Compound & Symmetry & Case & Theory & Remark & Result \\
\hline
amorphous oxide with a metal composition of In:Ga:Zn = 5:1:3 & - & In atom (with a share of the trapped electrons; neighbours O at 2.10, 2.37 and 2.41 Å; nearest metal In at 3.01 Å; 1.69 Å from the defect) at an O vacancy (charge 0; the missing O was bonded to 3 In and 1 Zn; nearest metals In at 1.7 Å, In at 1.9 Å, Zn at 2.2 Å, In at 2.7 Å and In at 3.5 Å) & r2SCAN & a learned potential made the glass & gain of s electrons in the atom's sphere (relative to the same atom without the defect) 0.24 \\
Ge-substituted AlN in the rocksalt structure (cation-site occupancy: 12.5% Ge, 4.17% compensating vacancies) & - & 0 GPa, Al$_{40}$Ge$_{6}$N$_{48}$ quasirandom supercell, single configuration & r²SCAN+rVV10 & - & mean Bader charge of Al 2.54 e; mean Bader charge of Ge 2.20 e; mean Bader charge of N -2.39 e \\
Ti(NH₃)I₄* → TiI₄* + NH₃* on N/Ti-terminated TiN(100) & - & - & r²SCAN+rVV10//rev-vdW-DF2 & this method puts whole depositions too far uphill; an adsorbed state has a lower form, perhaps behind a barrier & reaction energy (each species adsorbed separately) 1.90 eV \\
gas-phase dissociative electron attachment e⁻ + AlMe3(thf) → AlMe3⁻ + THF & - & thf: tetrahydrofuran & r²SCAN-D4//ωB97X-D3(BJ) & not checked against measurements & thermochemical threshold energy at 0 K 0.92 eV \\
gas-phase reaction SiH4 → SiH2 + H2 & - & - & transition-state theory on CCSD(T)//PBE0-D3(BJ) & not checked against measurements & log10 of the high-pressure rate constant in s⁻¹ (200 °C) -12.2; log10 of the high-pressure rate constant in s⁻¹ (300 °C) -7.6; log10 of the high-pressure rate constant in s⁻¹ (400 °C) -4.3 \\
near-interface Si dangling-bond defect backed by one Si and two O in SiO$_{2}$ on Si(110) & - & 1.4 Å into the amorphous SiO2 from interface 1, total charge 0, reaction: Si• + H2O → Si-OH + H & r2SCAN & one path at one site in one model; the released atom ends up bonded, not free; an end point may not be fully relaxed; more than one step, with one saddle converged; not checked against measurements & energy of the transition state relative to the neutral dangling bond alone and H2O in the gas 0.14 eV \\
h-BN & P63/mmc & Br on N's site & r²SCAN+rVV10 with HSE06 band edges & - & zero phonon line (electron capture at charge +1) 3.36 eV; relaxation energy (electron capture at charge +1) 1.11 eV; mean phonon energy (electron capture at charge +1) 72 meV; lower bound on the Huang Rhys factor (electron capture at charge +1) 15.4; classical barrier to nonradiative capture (electron capture at charge +1) 1.13 eV; emission width at 300 K (electron capture at charge +1) 0.71 eV \\
one O$_{2}$ molecule on freestanding O-doped porous graphene (pore of one missing six-atom ring, 6 substitutional O atoms at the rim) & - & in its physisorption well on the way in & RPBE-D3(0) on r²SCAN+rVV10 geometries & - & net spin moment 2 μB \\